Simulation summary

| Compound | System | Method | Remark | Momentum-transfer cross section at 100 eV [Å²] | Momentum-transfer cross section at 300 eV [Å²] | Momentum-transfer cross section at 1000 eV [Å²] | Momentum-transfer cross section at 3000 eV [Å²] |
|---|---|---|---|---|---|---|---|
| isolated neutral Al–Al atom pair | lowest state found, classical two-body scattering using the repulsive portion of V(R), COM collision energy | scalar-relativistic ωB97M-V | not checked against measurements | 2.59 | 1.39 | 0.608 | 0.239 |